First-principles data

Co7Rh3 (space group Amm2, No. 38) | GAM (remark: doubtful: it includes the strain energy of another functional's geometry) | ΔE_f 0.0 eV per atom